Simulation summary

1. trigonal MgSnO3 (P-31c): r2SCAN meta-GGA calculated energy gap 3.2 eV; vs experiment: MgSnO3 (phase not stated): optical gap 3.38 eV (film, direct allowed, spray-deposited from 1:1 Mg:Sn solution, annealed at 500 C, Tauc plot)
2. Al4Sb2Te2Se (Cm): r2SCAN+rVV10 calculated energy gap 1.9 eV